Relaxed structures from a DFT study of interstitial O near the interface of amorphous HfO2 on amorphous In2O3

They can include metastable forms and reference structures, such as a clean host or a free molecule. Learned potentials proposed many of the starting structures, and made any amorphous part.

A periodic cell (Hf40In52O159, charge +1, net moment 1 μB), relaxed in r2SCAN:
251
Lattice="11 0 0 0 11 0 0 0 26.2338" pbc="T T T"
Hf 7.713 8.151 0.205
Hf 5.62 5.463 0.307
O 9.518 7.185 0.28
O 5.816 9.489 0.277
O 10.949 4.586 0.393
In 1.803 5.676 0.498
O 3.909 6.417 0.5
O 1.027 0.853 0.579
In 9.806 0.247 0.661
O 7.693 0.913 0.762
O 2.679 3.685 0.989
O 2.756 9.686 1.123
In 4.272 8.282 1.332
In 5.684 0.363 1.403
In 0.712 2.923 1.408
O 3.738 1.29 1.599
O 6.498 7.174 1.598
O 8.65 9.395 1.639
O 9.859 2.013 1.926
In 10.729 8.329 1.86
In 7.874 2.888 2.037
O 1.506 7.211 2.02
O 5.575 4.606 2.096
In 2.082 0.167 2.455
O 6.06 2.027 2.663
In 4.168 3.087 2.679
O 0.932 4.72 2.885
O 0.186 10.162 3.044
O 8.16 4.712 3.163
O 5.586 10.202 3.247
O 1.298 1.954 3.304
In 7.476 9.268 3.299
In 6.296 6.056 3.443
O 4.287 7.476 3.35
In 10.105 5.378 3.579
In 2.354 6.434 3.717
O 9.993 7.481 3.694
In 10.234 1.493 3.97
O 8.201 2.02 4.096
O 3.471 4.541 4.126
O 7.091 7.663 4.448
O 2.648 10.582 4.506
In 6.294 0.974 4.6
O 4.291 2.034 4.65
In 1.567 3.603 4.624
In 4.224 9.069 4.801
O 10.385 3.481 4.884
O 7.878 10.466 4.942
In 0.755 9.591 5.011
O 2.228 8.056 5.18
In 8.104 3.753 5.304
O 6.299 5.103 5.392
O 1.26 5.614 5.489
In 8.87 7.587 5.57
O 10.683 0.48 5.711
O 9.166 5.568 5.665
In 4.738 3.735 5.818
In 3.177 0.89 6.138
O 5.069 10.715 6.144
O 6.645 2.471 6.218
O 1.811 2.582 6.426
O 10.319 8.889 6.451
O 4.565 7.95 6.622
In 8.956 10.569 6.68
In 10.751 4.85 6.82
In 2.589 6.745 6.88
O 4.092 5.228 7.184
In 5.937 6.367 7.19
O 7.541 7.924 7.152
O 4.18 2.359 7.486
In 0.305 1.618 7.551
O 1.851 10.92 7.609
O 9.788 3.151 7.652
In 6.014 1.458 7.933
In 5.666 9.399 7.85
O 1.481 5.023 8.072
O 7.376 10.807 8.092
O 10.083 0.126 8.419
O 1.536 7.718 8.373
In 2.92 3.652 8.533
O 9.799 6.005 8.476
In 0.387 9.406 8.529
O 7.177 5.192 8.606
O 4.682 10.973 9.02
In 8.159 7.248 9.06
O 5.918 7.725 9.099
O 1.501 2.164 9.371
In 9.024 4.021 9.405
In 0.62 6.202 9.524
In 2.673 0.358 9.605
O 9.597 8.808 9.628
O 6.484 2.319 9.735
O 4.034 4.441 10.049
In 8.591 10.88 10.025
In 6.067 4.379 10.208
O 1.368 9.951 10.39
O 10.763 4.528 10.516
O 9.354 1.897 10.603
O 6.644 10.044 10.884
In 5.487 0.837 10.956
In 0.347 2.616 11.142
O 7.91 7.352 11.179
O 3.607 7.512 11.209
In 5.713 8.035 11.17
O 7.967 4.351 11.26
O 3.491 1.086 11.419
O 0.637 7.059 11.391
O 5.746 5.87 11.748
In 9.773 8.232 11.701
In 3.658 5.53 11.859
In 2.023 8.651 11.875
O 2.044 4.201 11.962
O 5.478 3.026 12.128
O 9.042 10.23 12.052
In 8.333 2.627 12.412
O 6.845 1.157 12.49
In 0.262 5.324 12.68
In 7.668 5.899 12.741
O 0.861 1.395 12.827
O 10.272 3.552 12.972
In 2.826 2.312 13.056
O 4.67 3.472 13.12
O 5.878 8.636 13.22
O 0.231 8.965 13.193
In 7.216 10.229 13.244
O 9.571 6.727 13.279
In 10.356 10.833 13.549
O 3.137 9.042 13.585
O 9.206 1.522 14.047
O 4.065 5.943 14.123
O 7.227 3.574 14.165
O 1.65 3.705 14.43
O 0.882 6.31 14.479
O 3.633 1.046 14.587
O 6.795 6.107 14.622
Hf 0.085 2.551 14.705
Hf 4.56 8.081 14.75
O 8.925 9.314 14.772
In 2.247 10.434 14.833
Hf 5.502 4.44 14.926
Hf 10.521 7.796 14.937
O 6.917 0.335 15.15
O 0.486 0.476 15.236
Hf 2.445 5.424 15.474
Hf 7.933 2.241 15.612
O 9.664 3.639 15.664
O 1.117 8.752 15.687
O 3.699 3.876 15.925
O 6.173 8.425 15.904
O 3.875 9.743 16.054
Hf 4.939 0.647 16.164
O 9.323 6.534 16.221
O 3.328 7.161 16.244
O 5.936 2.627 16.266
Hf 7.237 6.901 16.498
O 9.133 0.943 16.621
Hf 8.175 10.156 16.566
O 0.857 2.412 16.696
O 5.776 5.404 16.75
O 10.17 9.733 17.19
Hf 9.423 4.733 17.301
O 1.744 5.045 17.323
Hf 2.283 8.515 17.339
Hf 0.076 0.677 17.493
O 8.052 3.252 17.51
O 6.251 10.718 17.466
O 3.698 1.2 17.617
Hf 2.569 3.084 17.642
O 8.001 8.408 17.737
O 1.67 10.425 17.801
Hf 6.279 4.006 18.058
O 0.684 7.48 18.113
O 7.713 5.651 18.264
O 4.415 3.476 18.549
O 10.627 4.459 18.799
Hf 10.013 8.629 18.875
O 8.398 10.458 18.887
O 1.51 1.622 19.008
O 10.076 1.567 19.092
Hf 6.55 9.704 19.136
O 3.205 9.008 19.159
O 5.879 7.829 19.326
Hf 2.95 0.136 19.359
Hf 1.225 5.82 19.35
O 2.13 3.874 19.605
O 3.169 6.234 19.567
O 9.054 7.227 19.946
O 4.965 10.733 19.918
Hf 0.245 2.921 20.143
O 6.158 4.481 20.102
Hf 7.17 6.424 20.232
O 10.535 9.947 20.269
Hf 8.913 0.634 20.464
Hf 4.094 3.677 20.516
Hf 4.038 7.66 20.482
O 7.194 1.827 20.619
O 0.502 7.453 20.599
O 3.691 1.715 20.783
O 7.142 10.252 21.105
O 0.312 4.926 21.174
O 1.974 10.733 21.21
O 8.45 5.144 21.309
O 9.576 2.515 21.381
O 5.492 6.675 21.495
Hf 5.616 0.795 21.553
Hf 0.875 9.101 21.733
Hf 9.919 6.541 21.837
Hf 7.462 3.509 21.86
O 1.096 2.466 21.991
O 3.198 4.725 21.974
O 7.801 7.605 22.02
O 2.803 8.061 22.02
O 5.373 2.874 22.17
O 9.31 0.135 22.404
O 10.025 8.536 22.635
O 4.261 10.936 22.746
Hf 2.469 1.064 22.818
Hf 8.044 9.565 22.893
Hf 1.328 4.449 23.007
O 6.465 4.807 23.206
O 0.688 6.484 23.17
Hf 10.23 1.79 23.311
Hf 6.463 6.829 23.376
O 6.785 0.349 23.555
O 8.216 2.822 23.563
Hf 4.446 4.396 23.606
O 6.158 8.853 23.664
O 0.81 0.597 23.824
O 2.989 2.826 23.807
O 1.179 9.049 23.811
O 9.26 6.285 23.901
O 4.548 6.442 23.945
O 10.771 3.66 24.001
Hf 2.627 7.318 23.991
O 2.492 5.232 24.51
Hf 5.023 10.32 24.553
Hf 10.474 7.884 24.678
O 8.588 9.023 24.8
O 3.127 0.436 24.871
O 3.527 8.911 24.94
O 9.352 1.149 25.056
Hf 7.412 1.775 25.114
In 9.376 4.723 25.293
O 6.91 6.564 25.393
O 4.969 3.876 25.499
O 5.46 1.142 25.603
O 1.274 7.38 25.59
Hf 1.77 10.1 25.555
In 3.516 2.255 25.872
O 7.78 3.654 26.212
O 10.869 9.514 26.23

A periodic cell (Hf40In52O159, charge +2), relaxed in r2SCAN:
251
Lattice="11 0 0 0 11 0 0 0 26.2338" pbc="T T T"
Hf 7.716 8.152 0.202
Hf 5.623 5.458 0.298
O 9.522 7.189 0.28
O 5.819 9.487 0.274
O 10.951 4.586 0.394
In 1.804 5.674 0.49
O 3.91 6.408 0.499
In 9.809 0.248 0.648
O 1.034 0.852 0.573
O 7.698 0.912 0.754
O 2.684 3.681 0.986
O 2.753 9.681 1.12
In 4.271 8.278 1.312
In 5.691 0.359 1.395
In 0.719 2.919 1.398
O 3.746 1.285 1.594
O 6.506 7.174 1.596
O 8.653 9.394 1.645
O 9.868 2.01 1.918
In 10.73 8.333 1.856
In 7.883 2.878 2.022
O 1.499 7.206 2.02
O 5.584 4.599 2.087
In 2.088 0.164 2.447
O 6.069 2.025 2.658
In 4.176 3.083 2.669
O 0.936 4.717 2.888
O 0.186 10.17 3.053
O 8.174 4.699 3.16
O 1.307 1.95 3.303
O 4.289 7.473 3.338
In 7.481 9.255 3.304
O 5.598 10.203 3.256
In 6.308 6.048 3.426
In 10.111 5.384 3.569
In 2.363 6.429 3.707
O 9.999 7.489 3.703
In 10.249 1.477 3.956
O 8.216 1.993 4.085
O 3.48 4.531 4.126
O 7.09 7.649 4.456
O 2.656 10.574 4.505
In 6.307 0.967 4.585
O 4.304 2.019 4.647
In 1.572 3.599 4.617
In 4.228 9.062 4.782
O 10.389 3.472 4.895
In 0.759 9.58 5.009
O 7.867 10.437 4.976
O 2.238 8.051 5.181
In 8.123 3.739 5.279
O 6.307 5.078 5.369
O 1.274 5.611 5.49
In 8.876 7.591 5.572
O 10.687 0.479 5.715
O 9.166 5.569 5.668
In 4.743 3.718 5.81
In 3.182 0.883 6.126
O 6.666 2.46 6.213
O 5.081 10.713 6.155
O 1.831 2.587 6.426
O 10.321 8.891 6.467
O 4.581 7.927 6.611
In 8.963 10.577 6.693
In 10.759 4.856 6.809
In 2.602 6.734 6.875
In 5.967 6.351 7.123
O 4.115 5.213 7.191
O 7.528 7.917 7.153
In 0.311 1.628 7.532
O 4.194 2.333 7.49
O 1.855 10.914 7.604
O 9.8 3.165 7.67
In 5.676 9.385 7.804
In 6.032 1.437 7.91
O 1.489 5.019 8.072
O 7.392 10.787 8.153
O 10.101 0.14 8.427
O 1.551 7.719 8.368
In 2.931 3.642 8.518
O 9.801 6.033 8.489
In 0.392 9.4 8.522
O 7.171 5.229 8.59
O 4.68 10.921 9.031
In 8.147 7.278 9.077
O 5.955 7.82 9.157
O 1.496 2.164 9.354
In 9.044 4.082 9.389
In 0.641 6.206 9.52
In 2.652 0.351 9.588
O 9.589 8.832 9.643
O 6.474 2.294 9.731
In 8.644 10.904 10.041
O 4.037 4.365 10.077
In 6.068 4.374 10.158
O 1.372 9.937 10.4
O 10.771 4.538 10.523
O 9.356 1.885 10.668
In 5.425 0.812 10.879
In 0.393 2.639 11.134
O 7.97 4.379 11.229
O 3.583 7.447 11.204
O 7.888 7.395 11.21
In 5.668 7.988 11.196
O 6.684 10.221 11.177
O 3.476 1.148 11.384
O 0.634 7.061 11.387
O 5.748 5.821 11.735
In 9.788 8.222 11.707
In 3.669 5.468 11.885
In 2.035 8.629 11.883
O 2.035 4.17 11.977
O 9.06 10.231 12.069
O 5.635 3.009 12.21
In 8.418 2.725 12.429
O 6.356 1.803 12.579
In 0.27 5.342 12.683
O 0.87 1.399 12.812
In 7.647 5.917 12.764
O 10.314 3.565 12.989
In 2.842 2.306 13.077
O 4.711 3.397 13.214
O 5.872 8.512 13.219
O 0.242 8.957 13.204
O 9.569 6.719 13.278
In 7.281 10.022 13.321
In 10.411 10.862 13.489
O 3.161 9.016 13.586
O 9.164 1.503 13.987
O 4.053 5.914 14.124
O 7.305 3.666 14.186
O 1.668 3.68 14.449
O 0.877 6.298 14.488
O 3.604 1.005 14.58
O 6.747 6.143 14.634
Hf 0.105 2.538 14.715
O 8.894 9.258 14.75
Hf 4.559 8.049 14.783
In 2.241 10.392 14.845
Hf 5.505 4.444 14.946
O 6.906 0.299 15.014
Hf 10.528 7.789 14.954
O 0.476 0.457 15.216
Hf 2.441 5.408 15.487
Hf 7.936 2.242 15.589
O 9.678 3.605 15.668
O 1.135 8.727 15.695
O 3.706 3.874 15.949
O 6.196 8.445 15.897
Hf 4.921 0.64 16.145
O 3.876 9.716 16.068
O 5.943 2.599 16.213
O 9.314 6.515 16.216
O 3.338 7.134 16.263
Hf 7.239 6.896 16.512
Hf 8.172 10.135 16.547
O 9.125 0.925 16.574
O 0.866 2.38 16.692
O 5.78 5.395 16.775
O 10.159 9.705 17.152
Hf 9.423 4.716 17.3
O 1.725 5.025 17.321
Hf 2.294 8.497 17.364
O 6.284 10.746 17.415
Hf 0.067 0.66 17.489
O 8.044 3.237 17.491
O 3.684 1.183 17.589
Hf 2.572 3.074 17.649
O 7.999 8.403 17.735
O 1.653 10.404 17.81
Hf 6.287 3.993 18.077
O 0.679 7.471 18.109
O 7.726 5.637 18.269
O 4.429 3.433 18.552
O 10.623 4.448 18.798
Hf 10.013 8.623 18.87
O 8.402 10.461 18.863
O 1.511 1.616 19.005
O 10.073 1.564 19.073
Hf 6.546 9.722 19.115
O 3.223 9.016 19.164
O 5.885 7.845 19.326
Hf 2.947 0.134 19.364
Hf 1.219 5.813 19.355
O 3.162 6.25 19.537
O 2.137 3.871 19.603
O 9.056 7.23 19.942
O 4.977 10.771 19.88
Hf 0.246 2.913 20.14
O 6.154 4.485 20.099
Hf 7.173 6.431 20.234
O 10.534 9.946 20.254
Hf 8.911 0.632 20.453
Hf 4.096 3.664 20.519
Hf 4.04 7.652 20.484
O 7.195 1.829 20.607
O 0.502 7.449 20.595
O 3.679 1.708 20.794
O 7.144 10.247 21.084
O 0.315 4.92 21.168
O 1.972 10.727 21.203
O 8.451 5.142 21.302
O 9.579 2.507 21.368
Hf 5.62 0.795 21.548
O 5.494 6.673 21.491
Hf 0.874 9.097 21.73
Hf 9.92 6.537 21.837
Hf 7.464 3.509 21.855
O 1.096 2.461 21.987
O 3.202 4.729 21.965
O 7.803 7.6 22.016
O 2.801 8.056 22.015
O 5.376 2.87 22.162
O 9.31 0.131 22.391
O 10.026 8.533 22.63
O 4.263 10.922 22.731
Hf 2.474 1.06 22.812
Hf 8.046 9.563 22.885
Hf 1.331 4.444 23.003
O 6.465 4.803 23.201
O 0.688 6.477 23.167
Hf 10.234 1.783 23.301
Hf 6.468 6.826 23.376
O 6.784 0.349 23.537
O 8.221 2.82 23.554
Hf 4.446 4.396 23.602
O 6.161 8.851 23.656
O 0.813 0.59 23.817
O 2.99 2.824 23.8
O 1.181 9.044 23.806
O 9.26 6.282 23.899
O 4.552 6.44 23.944
O 10.775 3.654 23.997
Hf 2.628 7.315 23.987
O 2.495 5.229 24.505
Hf 5.025 10.317 24.542
Hf 10.475 7.882 24.675
O 8.589 9.022 24.793
O 3.132 0.433 24.86
O 3.53 8.906 24.94
O 9.352 1.143 25.044
Hf 7.414 1.773 25.103
In 9.382 4.716 25.286
O 6.913 6.565 25.392
O 4.973 3.87 25.493
Hf 1.772 10.099 25.547
O 5.465 1.136 25.594
O 1.276 7.378 25.587
In 3.52 2.25 25.865
O 7.784 3.649 26.203
O 10.871 9.515 26.227

A periodic cell (Hf40In52O159, charge +2), relaxed in r2SCAN:
251
Lattice="11 0 0 0 11 0 0 0 26.2338" pbc="T T T"
Hf 7.715 8.159 0.197
O 5.831 9.512 0.246
Hf 5.552 5.517 0.279
O 9.523 7.193 0.277
O 10.945 4.599 0.382
In 1.78 5.697 0.529
O 3.856 6.472 0.501
O 1.03 0.875 0.569
In 9.815 0.259 0.658
O 7.703 0.916 0.757
O 2.676 3.704 0.99
O 2.754 9.709 1.117
In 4.286 8.327 1.333
In 5.689 0.392 1.375
In 0.711 2.938 1.398
O 3.744 1.315 1.585
O 6.448 7.229 1.585
O 8.655 9.398 1.632
O 9.859 2.034 1.919
In 10.72 8.357 1.858
In 7.877 2.912 2.015
O 1.481 7.238 2.038
O 5.555 4.654 2.071
In 2.079 0.196 2.439
O 6.059 2.063 2.64
In 4.165 3.124 2.664
O 0.917 4.748 2.887
O 0.173 10.202 3.036
O 8.149 4.745 3.159
O 5.577 10.229 3.218
O 1.297 1.985 3.305
O 4.275 7.497 3.349
In 7.467 9.304 3.284
In 6.254 6.104 3.429
In 10.095 5.412 3.585
In 2.339 6.468 3.726
O 10.001 7.511 3.707
In 10.23 1.532 3.963
O 8.196 2.055 4.087
O 3.461 4.576 4.133
O 7.091 7.694 4.431
O 2.643 10.613 4.491
In 6.291 1.013 4.577
O 4.294 2.077 4.641
In 1.552 3.638 4.624
In 4.212 9.098 4.778
O 10.369 3.518 4.909
O 7.87 10.497 4.935
In 0.75 9.622 4.995
O 2.218 8.089 5.184
In 8.076 3.81 5.265
O 6.27 5.154 5.387
O 1.254 5.64 5.512
In 8.866 7.634 5.555
O 10.694 0.532 5.709
O 9.148 5.608 5.699
In 4.717 3.78 5.821
In 3.178 0.93 6.107
O 5.069 10.748 6.101
O 6.634 2.526 6.203
O 1.819 2.624 6.432
O 10.318 8.937 6.447
O 4.568 7.966 6.586
In 8.974 10.631 6.657
In 10.732 4.879 6.845
In 2.592 6.776 6.881
O 7.549 7.969 7.146
In 5.939 6.402 7.193
O 4.092 5.247 7.252
O 4.169 2.396 7.495
In 0.32 1.671 7.555
O 1.861 10.949 7.583
O 9.826 3.199 7.753
In 5.71 9.449 7.762
In 6.023 1.532 7.922
O 1.463 5.056 8.099
O 7.403 10.898 8.069
O 10.111 0.179 8.417
O 1.534 7.752 8.37
In 2.914 3.694 8.547
In 0.39 9.44 8.515
O 9.779 6.002 8.572
O 7.124 5.238 8.662
O 5.898 7.808 9.048
O 4.737 10.999 8.974
In 8.146 7.301 9.067
O 1.53 2.168 9.418
In 2.716 0.339 9.533
In 9.015 4.09 9.489
In 0.634 6.26 9.546
O 9.617 8.846 9.601
O 6.396 2.431 9.748
In 8.639 10.915 9.983
O 3.848 4.376 10.257
In 5.962 4.44 10.252
O 1.385 9.987 10.389
O 9.299 1.998 10.62
O 10.876 4.559 10.621
O 6.711 10.069 10.844
In 5.592 0.844 10.905
In 0.289 2.574 11.132
In 5.629 8.165 11.082
O 3.528 7.528 11.168
O 7.931 7.461 11.158
O 3.596 0.962 11.346
O 7.914 4.421 11.337
O 0.587 7.112 11.424
O 5.743 6.088 11.572
In 9.767 8.314 11.714
In 2.009 8.694 11.903
In 3.719 5.608 12.006
O 9.121 10.325 11.977
O 6.842 1.206 12.493
In 8.272 2.697 12.493
O 1.935 4.242 12.586
O 5.212 4.041 12.705
In 10.998 5.48 12.726
In 7.541 6.08 12.716
O 0.915 1.419 12.798
In 2.979 1.91 13.041
O 10.284 3.58 13.015
O 5.859 8.68 13.153
In 7.23 10.262 13.173
O 9.461 6.839 13.334
O 0.265 8.966 13.286
O 4.754 2.883 13.477
O 3.177 8.997 13.609
In 10.317 10.791 13.594
O 1.89 3.756 14.009
O 9.282 1.543 14.065
O 3.953 6.046 14.119
O 7.348 3.535 14.338
Hf 0.104 2.531 14.603
O 6.594 6.122 14.556
O 0.724 6.189 14.634
O 8.841 9.371 14.569
O 3.588 0.854 14.694
Hf 4.64 8.066 14.735
Hf 5.47 4.289 14.857
In 2.23 10.267 14.947
O 6.921 0.311 15.148
Hf 10.462 7.875 15.099
O 0.503 0.441 15.213
Hf 2.451 5.562 15.544
Hf 7.963 2.128 15.69
O 1.247 8.583 15.733
O 9.773 3.513 15.75
O 6.351 8.47 15.793
O 3.586 3.904 15.922
O 3.925 9.641 16.143
Hf 4.954 0.584 16.223
O 9.197 6.428 16.192
O 5.924 2.542 16.32
O 3.456 7.116 16.361
O 1.04 2.43 16.502
Hf 7.185 6.796 16.484
Hf 8.086 9.98 16.473
O 9.2 0.724 16.606
O 5.788 5.277 16.712
O 9.994 9.116 16.807
Hf 9.417 4.674 17.316
Hf 0.174 0.797 17.41
O 1.735 5.062 17.363
O 8.088 3.152 17.543
Hf 2.341 8.444 17.451
O 6.289 10.685 17.487
O 3.698 1.147 17.648
Hf 2.614 3.148 17.655
O 7.817 8.297 17.807
O 1.536 10.362 17.803
Hf 6.298 3.923 18.055
O 0.694 7.459 18.17
O 7.691 5.568 18.267
O 4.428 3.442 18.56
O 10.641 4.421 18.799
Hf 9.936 8.579 18.806
O 8.529 10.319 18.793
O 1.522 1.67 18.912
O 10.115 1.544 19.035
Hf 6.596 9.644 19.136
O 3.176 9.043 19.241
Hf 2.961 0.142 19.381
Hf 1.218 5.813 19.403
O 5.835 7.819 19.391
O 3.152 6.303 19.523
O 2.159 3.885 19.641
O 9.106 7.149 19.9
O 4.987 10.7 19.91
O 6.161 4.443 20.103
Hf 0.261 2.907 20.15
Hf 7.171 6.384 20.221
O 10.541 9.874 20.224
Hf 8.966 0.573 20.409
Hf 4.114 3.647 20.538
Hf 4.048 7.644 20.541
O 7.224 1.782 20.573
O 0.546 7.388 20.683
O 3.686 1.684 20.771
O 7.22 10.232 21.041
O 0.302 4.884 21.194
O 1.942 10.749 21.205
O 9.596 2.464 21.339
O 8.445 5.117 21.303
Hf 5.65 0.757 21.537
O 5.499 6.61 21.52
Hf 0.867 9.087 21.724
Hf 7.472 3.465 21.831
Hf 9.925 6.511 21.849
O 1.109 2.444 21.992
O 3.219 4.723 21.974
O 7.813 7.588 21.966
O 2.811 8.044 22.069
O 5.39 2.827 22.151
O 9.352 0.099 22.355
O 10.029 8.51 22.631
O 4.268 10.912 22.72
Hf 2.486 1.047 22.822
Hf 8.064 9.543 22.872
Hf 1.339 4.426 23.03
O 6.483 4.757 23.21
O 0.644 6.43 23.233
Hf 10.241 1.756 23.292
Hf 6.532 6.783 23.378
O 6.798 0.313 23.496
O 8.238 2.772 23.522
Hf 4.463 4.391 23.613
O 6.173 8.817 23.628
O 0.829 0.578 23.836
O 2.992 2.824 23.802
O 1.175 9.028 23.811
O 9.189 6.281 23.886
O 10.773 3.627 23.999
O 4.605 6.417 24.006
Hf 2.648 7.307 24.026
O 2.515 5.226 24.51
Hf 5.042 10.3 24.526
Hf 10.479 7.87 24.68
O 8.588 9.01 24.781
O 3.149 0.431 24.86
O 3.538 8.91 24.941
O 9.355 1.095 25.024
Hf 7.433 1.762 25.097
In 9.382 4.715 25.27
O 6.927 6.55 25.412
O 4.966 3.878 25.514
Hf 1.77 10.105 25.538
O 5.481 1.139 25.559
O 1.28 7.387 25.602
In 3.517 2.258 25.865
O 7.824 3.604 26.175
O 10.872 9.523 26.222

A periodic cell (Hf40In52O159, charge +2), relaxed in r2SCAN:
251
Lattice="11 0 0 0 11 0 0 0 26.2338" pbc="T T T"
O 10.887 9.489 0.008
Hf 7.724 8.137 0.204
Hf 5.587 5.476 0.314
O 9.529 7.161 0.279
O 5.842 9.474 0.259
O 10.979 4.571 0.421
In 1.825 5.66 0.512
O 3.893 6.441 0.527
In 9.824 0.224 0.628
O 1.066 0.826 0.568
O 7.728 0.881 0.744
O 2.713 3.668 0.991
O 2.754 9.635 1.14
In 5.731 0.348 1.384
In 0.756 2.887 1.376
In 4.333 8.292 1.378
O 3.779 1.264 1.587
O 6.501 7.19 1.634
O 8.661 9.359 1.66
O 9.901 1.985 1.88
In 10.708 8.337 1.883
In 7.923 2.863 2.03
O 5.579 4.604 2.097
O 1.471 7.188 2.058
In 2.12 0.152 2.447
O 6.096 2.02 2.64
In 4.185 3.066 2.687
O 1.005 4.793 2.905
O 8.222 4.691 3.111
O 0.195 10.191 3.067
O 5.612 10.171 3.227
O 1.37 1.975 3.274
In 7.478 9.191 3.319
In 6.448 5.959 3.442
O 4.258 7.492 3.371
In 10.133 5.364 3.596
O 10.017 7.477 3.728
In 2.382 6.439 3.777
In 10.29 1.43 3.899
O 8.252 1.972 4.08
O 3.495 4.512 4.164
O 7.136 7.588 4.489
O 2.67 10.567 4.497
In 6.334 0.949 4.557
O 4.341 1.999 4.645
O 10.426 3.437 4.75
In 1.571 3.613 4.655
In 4.229 9.051 4.814
In 0.781 9.594 5.036
O 7.865 10.41 4.962
O 2.233 8.051 5.251
In 8.267 3.627 5.419
O 6.391 5.021 5.405
O 1.286 5.596 5.562
In 8.926 7.548 5.626
O 10.699 0.48 5.687
O 9.226 5.52 5.666
In 4.787 3.711 5.806
In 3.193 0.872 6.123
O 6.701 2.404 6.204
O 5.091 10.688 6.154
O 1.84 2.567 6.432
O 10.341 8.902 6.475
O 4.606 7.893 6.609
In 8.975 10.577 6.667
In 10.76 4.976 6.986
In 2.624 6.741 6.97
In 6.014 6.323 7.132
O 4.171 5.189 7.241
O 7.555 7.877 7.177
O 9.659 3.151 7.445
In 0.3 1.62 7.501
O 4.216 2.325 7.465
O 1.839 10.89 7.574
In 6.019 1.373 7.849
In 5.71 9.328 7.807
O 1.558 5.03 8.133
O 7.383 10.76 8.11
O 10.049 6.44 8.346
O 10.095 0.146 8.397
In 2.972 3.622 8.518
O 1.664 7.716 8.532
O 7.26 5.15 8.617
In 0.329 9.287 8.551
O 4.638 10.914 8.97
In 8.234 7.204 9.092
O 5.944 7.716 9.122
O 1.491 2.18 9.326
In 8.747 3.575 9.339
In 2.577 0.325 9.554
O 6.585 2.319 9.652
In 0.727 6.098 9.7
O 9.524 8.9 9.678
In 8.617 10.874 10.015
O 10.468 4.425 10.08
O 4.028 4.146 10.198
In 6.02 4.429 10.187
O 1.288 9.972 10.434
O 9.354 1.87 10.641
In 5.415 0.824 10.746
O 6.624 10.153 10.984
In 0.442 2.903 11.078
O 3.537 7.433 11.219
O 7.886 7.403 11.191
In 5.623 8.018 11.151
O 3.468 1.108 11.324
O 7.84 4.321 11.291
O 0.482 7.181 11.43
O 1.693 4.75 11.547
O 5.72 5.902 11.692
In 9.72 8.295 11.781
In 1.999 8.638 11.876
In 3.661 5.428 11.968
O 9.028 10.298 12.074
O 7.072 1.117 12.55
In 8.493 2.77 12.463
O 0.965 1.602 12.738
O 5.812 1.642 12.693
In 7.635 5.961 12.72
O 10.33 3.719 12.9
In 0.246 5.565 12.922
In 3.043 2.235 13.08
O 4.437 3.729 13.133
O 5.838 8.564 13.183
In 10.534 0.017 13.293
O 0.223 9.061 13.291
In 7.257 10.05 13.326
O 9.512 6.815 13.372
O 3.148 9.094 13.551
O 9.315 1.584 14.012
O 7.223 3.434 14.141
O 1.663 3.9 14.233
O 3.995 6.09 14.166
O 3.62 1.021 14.647
Hf 0.174 2.651 14.647
O 6.764 5.974 14.586
O 0.801 6.424 14.738
O 8.749 9.237 14.706
Hf 5.436 4.305 14.821
Hf 4.506 8.091 14.754
In 2.25 10.423 14.858
O 6.915 0.318 15.12
O 0.509 0.541 15.138
Hf 10.462 8.016 15.141
Hf 2.453 5.495 15.532
Hf 7.966 2.196 15.62
O 9.705 3.634 15.648
O 1.225 8.807 15.731
O 6.193 8.409 15.819
O 3.628 3.857 15.939
O 3.882 9.746 16.094
Hf 4.938 0.622 16.203
O 5.93 2.596 16.243
O 9.262 6.532 16.263
O 3.357 7.177 16.343
Hf 7.18 6.831 16.449
Hf 8.102 10.072 16.512
O 9.159 0.826 16.583
O 0.916 2.439 16.619
O 5.729 5.351 16.706
O 10.077 9.375 16.902
Hf 9.421 4.738 17.294
Hf 0.109 0.751 17.415
O 1.754 5.05 17.37
Hf 2.294 8.512 17.42
O 8.062 3.228 17.469
O 6.273 10.718 17.475
O 3.689 1.172 17.637
Hf 2.594 3.119 17.669
O 7.853 8.362 17.756
O 1.556 10.412 17.862
Hf 6.27 3.986 18.014
O 0.677 7.481 18.139
O 7.678 5.614 18.243
O 4.425 3.446 18.558
O 10.628 4.446 18.794
Hf 9.939 8.61 18.817
O 8.499 10.373 18.812
O 10.098 1.549 19.039
O 1.517 1.665 18.959
Hf 6.584 9.67 19.131
O 3.192 9.042 19.216
Hf 2.948 0.151 19.385
Hf 1.224 5.819 19.38
O 5.856 7.833 19.377
O 2.151 3.887 19.643
O 3.162 6.275 19.56
O 9.083 7.18 19.904
O 4.987 10.721 19.91
Hf 0.255 2.918 20.139
O 6.163 4.46 20.085
Hf 7.168 6.393 20.217
O 10.527 9.888 20.241
Hf 8.956 0.589 20.43
Hf 4.116 3.663 20.531
Hf 4.049 7.658 20.52
O 7.224 1.788 20.593
O 0.533 7.404 20.658
O 3.689 1.698 20.786
O 7.209 10.229 21.056
O 0.307 4.896 21.192
O 1.948 10.742 21.214
O 9.6 2.473 21.345
O 8.452 5.123 21.294
Hf 5.645 0.769 21.54
O 5.501 6.632 21.512
Hf 0.87 9.087 21.731
Hf 7.475 3.477 21.834
Hf 9.923 6.517 21.841
O 1.107 2.452 21.996
O 3.218 4.717 21.986
O 7.821 7.581 21.992
O 2.81 8.053 22.053
O 5.395 2.845 22.152
O 9.35 0.105 22.372
O 10.034 8.51 22.639
O 4.274 10.913 22.729
Hf 2.489 1.049 22.822
Hf 8.067 9.543 22.88
Hf 1.343 4.426 23.021
O 6.487 4.768 23.209
O 0.675 6.444 23.214
Hf 10.252 1.766 23.289
Hf 6.51 6.79 23.377
O 6.803 0.314 23.51
O 8.241 2.774 23.522
Hf 4.468 4.383 23.614
O 6.18 8.82 23.641
O 0.834 0.578 23.833
O 3.013 2.811 23.812
O 1.177 9.022 23.822
O 9.233 6.268 23.9
O 10.786 3.632 24.017
O 4.585 6.419 23.978
Hf 2.65 7.301 24.008
O 2.514 5.215 24.521
Hf 5.048 10.294 24.53
Hf 10.486 7.861 24.684
O 8.601 9.005 24.797
O 3.157 0.414 24.872
O 3.543 8.899 24.935
O 9.371 1.103 25.021
Hf 7.446 1.759 25.095
In 9.408 4.716 25.307
O 6.913 6.547 25.418
O 4.99 3.869 25.513
Hf 1.792 10.081 25.549
O 5.498 1.121 25.575
O 1.289 7.358 25.608
In 3.559 2.233 25.868
O 7.84 3.596 26.189
